DFT results

Ca4O3F2 (C2/m), p-type transport
functional: r2SCAN + spin-orbit coupling
absolute Seebeck coefficient S(T = 600 K) at doping level N = 1e+18 cm⁻³: 762 μV K⁻¹
absolute Seebeck coefficient S(T = 600 K) at doping level N = 1e+19 cm⁻³: 564 μV K⁻¹
absolute Seebeck coefficient S(T = 600 K) at doping level N = 1e+20 cm⁻³: 367 μV K⁻¹
absolute Seebeck coefficient S(T = 600 K) at doping level N = 1e+21 cm⁻³: 179 μV K⁻¹

YLaS3 (Pnma), temp. 300 K
functional: r2SCAN+rVV10
median mean free path of heat-carrying phonons: 8.7 nm
median vg of heat-carrying phonons: 2.0 km/s
median relaxation time of heat-carrying phonons: 4.5 ps

CrPSe3S (C2/m)
functional: r2SCAN+rVV10 and HSE06
ion-clamped dielectric constant: 7.56
ionic dielectric constant ε_ion: 1.79
index of refraction: 2.75
double refraction: 0.716
reflectivity below the band gap: 0.218
electronic polarizability: 22.1 Å³ per formula unit

UO2F2 (R-3m)
functional: hybrid DFT (HSE06)
ion-clamped dielectric constant: 2.59
index of refraction: 1.61
double refraction: 0.099
reflectivity below the band gap: 0.055
electronic polarizability: 6.35 Å³ per formula unit